Simulation summary

Ti6Sn2O (10-10) surface (P-3m1); DFT (r2SCAN); electron work function: 4.17 eV
Al5Si18C20PN4 (1 2 -1) surface (Pm); DFT (r2SCAN) (remark: may be polar); surface energy per unit area: 3.29 J/m2
Na2NbIO7 (Imma); DFT (r2SCAN); magnetic moment per atom: 0.00 μ_B/atom
GdAg8Hg15BeB7Se32 (P2); r2SCAN+rVV10; ΔE_f: -0.25 eV/atom
Cs2BaSiO4 (P21/c); DFT (r2SCAN); calculated E_gap: 4.24 eV
Co24Zn7GaN6 (R-3m); DFT (r2SCAN) (remark: the magnetic order is undecided); max. atomic moment: 1.53 μ_B; spontaneous magnetization: 0.85 T; spin polarization ratio at the Fermi energy (absolute value): 41 %; E(lowest non-FM order) − E(FM): 0.0 meV per magnetic atom
La15AgO24 (I4/m); DFT (r2SCAN); magnetic moment per atom: 0.00 μ_B/atom
CoRuGa2 (Fm-3m); DFT (r2SCAN); shear modulus μ: 96 GPa; Young's modulus E: 247 GPa